crystal, symmetry, functional, remark, net magnetization [Bohr magnetons per atom]
intermetallic Er2Ru2Sn, "C2/c, #15", DFT-r2SCAN, 4f moments left out, 0.00